| Crystal | Space group | System | Method | Result |
|---|---|---|---|---|
| NiPtAl2 | I-4m2, #119 | fixed NiCuAl2 cell | r²SCAN | density of electronic states g(E) within roughly 0.2 eV on either side of the Fermi level 0.232 states/eV per atom; mean Fermi speed 8.080 10⁵ m/s; max. atomic spin moment ms 0.000 μ_B |
| Zr2CoSi2 | C2/m, #12 | - | LDA | density of electronic states g(E) within roughly 0.2 eV on either side of the Fermi level 0.724 states/eV per atom |